First-principles data

At the PET-MAD-S 1.6 (machine-learned potential) level, ordered Mg0.5Zn0.5O in R3m ((0001) biaxial strain, ε = -1.6%) shows an energy relative to the unstrained structure of 4.858 meV per atom and an average in-plane stress (tensile positive) of -4.268 GPa.

At the r2SCAN level, ordered Sn0.75Si0.25O2 in R-3 (ε_[11-20] = +2%, uniaxial) shows an energy relative to the unstrained structure of 4.090 meV per atom and a uniaxial stress σ (positive in tension) of 6.682 GPa.

At the rigid-ion Morse (force field) level, Ba2 O6 Sn1 Ti1 in P4/mmm ((110) biaxial strain, ε = -1%) shows an energy relative to the unstrained structure of 2.798 meV per atom and an average in-plane stress (tensile positive) of -3.392 GPa.

According to PBEsol, ordered In0.5Al1.5O3 in R3 ((0001) biaxial strain, ε = +1.6%) has an energy relative to the unstrained structure of 7.091 meV per atom and an average in-plane stress (tensile positive) of 7.615 GPa.

At the PET-OMat-S (machine-learned potential) level, orthorhombic tridymite (silica) in C2221 (ε_[010] = -1%, uniaxial) shows an energy relative to the unstrained structure of 0.374 meV per atom and a uniaxial stress σ (positive in tension) of -0.745 GPa.

At the PBEsol level, Co1 Fe1 in Amm2 ((100) biaxial strain, ε = +2.4%) (remark: doubtful) shows an energy relative to the unstrained structure of 14.86 meV per atom.

At the PBE level, Cr3Si-type trimolybdenum silicide ((110) biaxial strain, ε = -2%) shows an energy relative to the unstrained structure of 17.12 meV per atom and an average in-plane stress (tensile positive) of -9.463 GPa.

According to PET-OMAD-S+D3(BJ) (machine-learned potential), In8Te3Se3S2 in P3m1 (+1.5% shear strain between [1-100] and [0001]) has an energy relative to the unstrained structure of 0.163 meV per atom and a shear component of the stress tensor of 0.152 GPa.